Formula; Space group; Case; Method; E(ε) − E(0) [meV/atom]; Average in-plane normal stress (+ tensile, − compressive) [GPa]
Pt₅Pd₂Zn; I4/mmm, no. 139; -1.2% isotropic strain within the (100) plane; PET-OMAD-S (machine-learned potential); 2.697; -2.565